{"formula": "LaHf2CuP4", "sg": "Cmcm", "xc": "r2SCAN meta-GGA", "E_f [eV atom⁻¹]": -1.25}
{"formula": "LaMg₇Cu₅", "sg": "Imm2, No. 44", "xc": "r2SCAN meta-GGA", "E_f [eV atom⁻¹]": -0.08}
{"formula": "BaRh₃GeB", "sg": "Cmcm, No. 63", "xc": "r2SCAN meta-GGA", "E_f [eV atom⁻¹]": -0.53}
{"formula": "SrAg₂GaAl", "sg": "P4/nmm, No. 129", "xc": "r2SCAN meta-GGA", "E_f [eV atom⁻¹]": -0.27}